First-principles data

At the RPBE//rev-vdW-DF2 level, the reaction Mo((CH3)3CN)2(N(CH3)2)2* → Mo(CH3C(CH2)(CH3)N)((CH3)3CN)(N(CH3)2)2* + H* on Mo(321) precovered with 3.0 N(CH3)2 per nm² (1.67 nm² cell) (remark: it binds differently on the clean surface) shows a change in apparent activation energy relative to the clean surface, both measured from the gas phase of 6.53 eV.
At the rev-vdW-DF2 level, Ru(dmbd)(CO)3* → Ru(CH3C(CH2)C(CH2)CH2)(CO)3* + H* on Ru(10-15) with 5.9 CO nm⁻² preadsorbed (1.69 nm² cell, dmbd: 2,3-dimethylbutadiene) (remark: this method missed its lab check on clean surfaces' barriers; the clean surface was searched harder than the layer) shows a change in apparent activation energy relative to the clean surface, both measured from the gas phase of 0.40 eV.
According to optB88-vdW//rev-vdW-DF2, the reaction Ir(EtCp)(chd)* → Ir(chd)* + (EtCp)* on Ir(111) precovered with 7.4 O per nm² (1.61 nm² cell, chd: 1,3-cyclohexadiene) (remark: the same calculation in rev-vdW-DF2 missed its lab check on clean surfaces' barriers; only an estimate, as no saddle converged; it binds differently on the clean surface; the clean surface's value is doubtful) has a change in apparent activation energy relative to the clean surface, both measured from the gas phase of 0.07 eV.
At the optB88-vdW//rev-vdW-DF2 level, the reaction Rh(acac)(cod)* → Rh(CH3C(O)CHC(CH2)O)(cod)* + H* on Rh(111) precovered with 23.5 B per nm² (1.57 nm² cell, acac: acetylacetonate, cod: 1,5-cyclooctadiene) (remark: the same calculation in rev-vdW-DF2 missed its lab check on clean surfaces' barriers; the layer has a lower arrangement that the search missed; the surface itself rearranges; the search may have missed a lower arrangement of the layer; it binds differently on the clean surface) shows a change in apparent activation energy relative to the clean surface, both measured from the gas phase of 0.78 eV.